Formula & Symmetry & Functional & Average volume per atom [Å³/atom] \\
\hline
YOsIrB2 & F222 & DFT-PBE & 14.8 \\